Computed values

aqueous conversion of [Hg(C2H3O2)2(H2O)2] (distorted seesaw, singlet, ligand bound by 2 carboxyl O) to [Hg(C2H3O2)2] (linear, singlet, ligand bound by 2 carboxyl O), balanced by liquid water; ligand, in any protonation state: acetate by r²SCAN-D4/SMD//B3LYP-D4 with no outer waters (remark: not checked against measurements) -> standard free energy change ΔG° at 25 °C -6.9 kJ/mol
wurtzite ZnO (P63mc), Ag on Zn's site next to N on O's site, charge +3, spin 1/2, about Cs symmetry, nucleus: O with 3 Zn at 1.93 to 2.02 Å and 1 Ag at 2.00 Å, 3.11 Å from the atom with the most spin, mean of 2 alike by HSE -> ¹⁷O isotropic hyperfine coupling constant 2.82 MHz, electron–nuclear dipolar coupling constant T for ¹⁷O (A∥ = A_iso + 2T) 7.47 MHz, C_Q(¹⁷O) -2.66 MHz, asymmetry parameter of the electric-field-gradient (EFG) tensor 0.08, net spin within the atom's Voronoi cell -0.045 electrons, net s-electron spin within the atom's projector augmented-wave sphere -0.001 electrons
B diffusion along the W Σ13(510)[001] symmetric tilt GB (bcc) by GGA-PBEsol (remark: the same calculation in r2SCAN missed its lab check) -> E_m(B_i) along [001] 3.11 eV, E_m(B_i) along [1-50] 4.37 eV
reaction cyclo[CCCH2CCHCHCHCH]* → CH2CCHCHCHCHCC* on Al/Cu-terminated θ-CuAl2(101) by rev-vdW-DF2 (remark: not checked against measurements) -> surface reaction energy ΔE, each adsorbate in its own cell 0.03 eV
the aqueous conversion of [Ni(C2H4NO2)3]⁻ (octahedral, triplet, ligand bound by 3 amine N and 3 carboxyl O) to [Ni(C2H4NO2)3(H2O)]⁻ (octahedral, triplet, ligand bound by 3 amine N and 2 carboxyl O), balanced by liquid water; ligand, in any protonation state: glycinate by PBE0-D3(BJ)/SMD//B3LYP-D4 with no outer waters (remark: not checked against measurements) -> standard free energy change ΔG° at 25 °C 22.5 kJ/mol
wurtzite-structure Zn0.67Mg0.33O with 8.33% cation-site occupancy by gallium and 4.17% charge-compensating metal-site vacancies, zero stress, one Zn26Mg16Ga4O48 special quasirandom structure (SQS), single-domain by GGA-PBEsol (remark: not checked against measurements) -> e33 1.71 C m⁻², e31 -0.59 C m⁻², e15 -0.42 C m⁻², e31,eff of a substrate-clamped thin film -1.71 C m⁻²
Ge (germanium), S–F defect pair (S_{Ge}–F_{i}), at the measured lattice, charge +1, atom: Ge with 1 F at 1.90 Å and 3 Ge at 2.46 Å, 1.9 Å from the defect by HSE06 ΔSCF on r²SCAN geometries (remark: such values missed their lab check; one k-point can split like atoms by about 0.3 eV) -> Ge 2p core-electron binding energy shift (ΔCEBE) relative to the pristine lattice 0.71 eV
a-In-Ga-Zn-O (In:Ga:Zn = 1:1:4) containing an H_i defect, 156-atom supercell, sample 2 by HSE06 + transition-state theory with r²SCAN prefactors (remark: a learned potential made the glass; the activation energy is too high, to judge by measurements) -> lg(D / cm² s⁻¹) at 100 °C for q = +1 -17.1, lg(D / cm² s⁻¹) at 200 °C for q = +1 -13.8, lg(D / cm² s⁻¹) at 300 °C for q = +1 -11.7
interstitial H in amorphous In-Sn-O with an In/Sn atomic ratio of 9/1, 153-atom supercell, sample 1 by HSE06 (relaxed in HSE06) (remark: a learned potential made the glass; not checked against measurements; the RPA puts such levels lower in energy) -> E_CBM − ε(+1/-1) for the lowest-energy site at each q (hydride only at q = -1) -1.58 eV, defect level +1/-1 below E_C (positive = below the CBM), with each charge state at its minimum-energy site -1.19 eV
one Sb adatom at the A step of Al(111), the step with a square microfacet by transition-state theory on RPBE with r²SCAN+rVV10's prefactor (remark: the same calculation in r2SCAN+rVV10 missed its lab check on barriers) -> periphery-diffusion hopping rate per path along the foot of the step at 25 °C 1.6e+06 s⁻¹, periphery-diffusion hopping rate per path along the foot of the step at 100 °C 2.6e+07 s⁻¹, periphery-diffusion hopping rate per path along the foot of the step at 250 °C 6.5e+08 s⁻¹, periphery-diffusion hopping rate per path along the foot of the step at 400 °C 3.9e+09 s⁻¹
SiO2-on-Si3N4 structure, Si atom (bonded to 4 N at 1.66 to 1.74 Å; 3.1 Å from the defect's centre; 6.8 Å into the amorphous Si3N4 from the other interface) at an N vacancy (charge -3; 4.6 Å into the amorphous Si3N4 from the interface) in a stack by HSE06 ΔSCF (remark: atoms' shifts narrowly missed their lab check; one small model of the interface; atoms move off their sites; the frozen core made Si's shifts 12% too large in test molecules) -> ΔBE (Si 2p, same atom, with defect minus without) -3.05 eV
AbbA BaC-stacked antiparallel bilayer of CdI2-type ZnBr2 on GaSe, sites labeled bottom to top, uppercase for anions and lowercase for cations, strained to the same lattice parameter by rev-vdW-DF2 with spin-orbit coupling (remark: not checked against measurements) -> highest valence-band energy minus the top-side vacuum energy, at 0.21 of the way from the Γ point to the K point -5.889 eV, VBM weight on layer 1 from the bottom 94 %, VBM weight on layer 2 from the bottom 6 %, zone-center conduction-band minimum (CBM) measured from the upper-surface vacuum level -4.091 eV, proportion of the conduction-band-edge state localised in layer 1 from the bottom 74 %, proportion of the conduction-band-edge state localised in layer 2 from the bottom 26 %
decomposition of adsorbed Al(CH3)F to adsorbed AlF and adsorbed CH3 on Al/Ru-terminated RuAl(110) by optB88-vdW//rev-vdW-DF2 (remark: this method puts whole depositions too far uphill) -> surface reaction energy ΔE, each adsorbate in its own cell -0.16 eV
SiO2 (amorphous, F coverage 4.1 nm⁻²), etch step (*O)2SiF2 + ClF3(g) → (*O)SiF3 + *OClF2 (ClF3 breaking the Si-O back bond), site: Si, initial bonds: F 1.56 Å, F 1.58 Å, O 1.60 Å, O 1.61 Å, bond broken: 1.61 Å, cell area: 1.45 nm² by HSE06-D3(BJ)//r²SCAN+rVV10 (remark: not checked against measurements; one patch of a glass that a learned potential made; one site of one small amorphous model; other bonds change too; the surface is metastable, as it has a lower form) -> reaction energy at the most favourable site found (product relative to separated reactants) -0.49 eV
bare Co(0001), ordered monolayer of the alkyne C20H38 (R-C≡CH → RCC* + ½ H2, R = octadecyl), 5.44 molecules per nm², 2 per cell by r²SCAN+rVV10 on rev-vdW-DF2 geometries (remark: this kind of calculation missed its lab check; such changes were mostly too negative) -> work function shift relative to the uncoated surface -1.48 eV
aqueous-phase scission of the tungsten–oxygen bond in WO2(OH)-OWO2OH (a molecular model for WO3) by HF, 1 M etchant, 4 more waters treated explicitly, bond from the metal to the incoming group forms first by ωB97M-V/SMD//B3LYP-D4 (remark: this method missed its lab check; includes the metal's uptake of water; the metal may hold too few waters; forms with a further bridge, which can be much lower, were left out) -> electronic energy of the reactant complex relative to the isolated reactants -121.4 kJ/mol, relative electronic energy of TS1 (W–F formation and 2 H transfers, separated reactants taken as zero) -102.4 kJ/mol, relative electronic energy of the intermediate with the bond uncleaved and a new ligand other than water at the metal center (separated reactants = 0) -164.1 kJ/mol, electronic energy of the second transition state (W–O bond breaking) with respect to the isolated reactants -100.0 kJ/mol, electronic energy change from the isolated reactants to the product complex -133.1 kJ/mol
regular Al-O bond near the interface of amorphous Al2O3 on monolayer MoS2, 2.1 Å into the amorphous Al2O3 from interface 1, total charge 0, reaction: Al-O + H2 → Al-H + H-O by HISS (remark: one path at one site in one model; may include a change elsewhere in the stack; not checked against measurements) -> E_TS − E_IS 1.72 eV
clean Cu(100), ordered monolayer of the phosphonic acid C6H2F5O3P (R-PO(OH)2 → RPO3H* + ½ H2, R = pentafluorophenyl), 3.94 molecules per square nanometre, with 2 in the computational cell by rev-vdW-DF2 (remark: this kind of calculation missed its lab check; such changes were mostly too negative) -> work function shift relative to the uncoated surface -0.07 eV
cyclo[CH2CH2CH2CH2CH2CH2] adsorbed on Ir(100) by detailed balance with unit sticking on rev-vdW-DF2 (remark: this method missed its lab check on binding energies) -> log10(k_des/s⁻¹) at 200 °C 7.4, log10(k_des/s⁻¹) at 300 °C 8.8, log10(k_des/s⁻¹) at 400 °C 9.7
reaction iPr-dad* → 2 CH3CH(CH3)NCH* on Al-terminated NiAl(100), iPr-dad: 1,4-diisopropyl-1,4-diazabutadiene by optB88-vdW//rev-vdW-DF2 (remark: the same calculation in rev-vdW-DF2 missed its lab check) -> activation energy from the adsorbed reactant 0.78 eV, transition-state energy relative to the gas-phase reactant -3.55 eV
aqueous cleavage of the Si-Cl bond of Si(SiH3)3-Cl (a cluster model of silicon after a halogen's etch) by HO2⁻ (keeping its O-O bond), 3 additional explicit water molecules, 1 M etchant, associative mechanism by LC-ωPBE-D3(BJ)/SMD//B3LYP-D4 (remark: this method missed its lab check; no saddle was found, so a constrained structure stands in for it; in ωB97M-V/SMD it lies below a neighboring minimum, so is no barrier from that side) -> ΔG of TS2 vs. separated reactants (Si–Cl cleavage, 25 °C) -49.9 kJ/mol
a (111) superlattice of rock-salt MgO and CaO, 2 and 2 cation planes in turn, stress-free, space group R-3m, pseudocubic axes a ≤ b ≤ c by r²SCAN+rVV10 (remark: this method missed its lab check) -> a-axis soft-mode frequency 302 cm^-1, b-axis soft-mode frequency 302 cm^-1, polar soft-mode frequency ω_SM along c 302 cm^-1, a-axis soft-mode contribution normalized to the a-axis ionic dielectric constant 0.30, ratio of the soft-mode dielectric strength to the ionic permittivity along b 0.30, relative contribution of the soft mode to the lattice dielectric constant along c 0.30
amorphous 2:1:1 indium-gallium-zinc oxide, O atom (neighbours In at 2.12 Å (which has 5 O), In at 2.19 Å (6 O), In at 2.20 Å (6 O), In at 2.24 Å (6 O)), undefected host, quenched structure no. 8, broadening width 1 eV, energies corrected to reproduce the experimental peak in ZnO by r²SCAN with a full core hole (remark: such values missed their lab check; a learned potential made the glass) -> O K-edge absorption threshold (taken at a cross-section of 0.25 Mb) 531.99 eV, O K-edge XAS centroid (528–548 eV) 538.10 eV, 1st peak energy in O K-XANES (of 2 peaks) 533.5 eV, E_peak (O K-edge XAS, 2nd of 2 peaks) 537.5 eV
a-In2O3, In atom (bonded to 5 O at 2.12 to 2.18 Å) (the higher in coupling of 2 such), pristine, quenched model 7 by r²SCAN with semicore states (remark: such values missed their lab check, which had only other elements; a learned potential made the glass) -> indium-115 quadrupolar coupling C_Q 426 MHz